Within DFT-LDA, rhombohedral TaSiC2 [No. 160] is found to have an E_form of 0.10 eV atom⁻¹.
Within WC, Ir2RhAg [Pmm2] is found to have a density of states within about 0.2 eV of the Fermi energy of 1.058 states/eV per atom and a Fermi velocity averaged over the Fermi surface of 3.424 10⁵ m/s.
hexagonal intermetallic AuGa5 [No. 189] was studied in r2SCAN meta-GGA (remark: without LO-TO splitting), where its top zone-centre optical mode equals 166 cm⁻¹.
hexagonal scandium monosulfide (ScS) [No. 187] (in the ScSe lattice) was studied in HSE12+SOC, where its density of states within about 0.2 eV of the Fermi energy equals 1.107 states/eV per atom and its Fermi velocity averaged over the Fermi surface equals 2.916 10⁵ m/s.
tetragonal MgLa2TlN (magnesium lanthanum thallium nitride) [No. 123] was studied in AM05, where its E_form equals -0.78 eV atom⁻¹.
rhombohedral intermetallic Hf3Co4Zn [No. 166] was studied in HSE06 hybrid DFT, where its density of states within about 0.2 eV of the Fermi energy equals 0.488 states/eV per atom, its spin polarization ratio near the Fermi energy equals -9.12 % and its highest spin moment of any atom equals 1.583 Bohr magnetons.
rock-salt radium selenide [No. 225] was studied in GGA-PBEsol, where its atomic volume equals 38.4 Å³/atom.
BiBr3 [C2/m] (+1% biaxial strain in the (001) plane) was studied in DFT-LDA, where its lowest zone-center optical phonon frequency (negative if imaginary) equals 24.56 cm⁻¹.
tetragonal CaTl2SiSe4 [No. 121] was studied in HSE06 hybrid DFT, where its calculated smallest direct gap equals 1.529 eV.
Within GGA-PBEsol, rhombohedral zinc silicon nitride (ZnSiN2) [No. 166] (P = 2 GPa) is found to have an atomic volume of 8.5 Å³/atom.
orthorhombic intermetallic Cu2RhAl3 [No. 65] was studied in HSE06 hybrid DFT, where its density of states within about 0.2 eV of the Fermi energy equals 0.162 states/eV per atom.
Sc6TaSbO2 [Fm-3m] was studied in GGA-PBEsol, where its Hill-averaged Poisson ratio equals 0.299, its aggregate compressional wave velocity V_P equals 5.556 km s⁻¹, its aggregate shear-wave velocity V_S equals 2.975 km s⁻¹ and its θ_D from elastic constants equals 385.7 K.
Within r2SCAN meta-GGA, RhCu5 [Cmmm] (+1.8% shear strain between [100] and [001]) is found to have a calculated energy gap of 0.00 eV.
Within AK13, orthorhombic CaO3 (calcium oxide) [No. 41] is found to have a hole eff. mass (directional harmonic avg.) of 2.472 m_0.
Within r2SCAN meta-GGA, orthorhombic K2PtSe2 (potassium platinum selenide) [No. 71] is found to have a calculated smallest direct gap of 1.796 eV.
AgHgInS3 [Cm] was studied in PET-OMat-S (machine-learned potential), where its lowest zone-center optical phonon frequency (negative if imaginary) equals 25.14 cm⁻¹.